* orthorhombic Al5InRb4 [Imm2], -1% biaxial strain in the (001) plane: HSE calculated smallest direct gap 0.644 eV